Simulation summary

Sm4AsS3 [C2/m, monoclinic] by PBEsol => f-electron excitation energy to the unoccupied bands in the Hubbard-I approximation 6.2 eV
TaNb8Ge [R-3m] by r2SCAN => incompressibility 177 GPa
SrMn2Co2Al2Ge2 [P4mm, tetragonal] by r2SCAN => rigidity modulus 61 GPa, Young's modulus (Y) 144 GPa
Zr4NiSi4 [C2/m, monoclinic], (001) slab, no spin by r2SCAN => surface energy γ 1.83 J/m²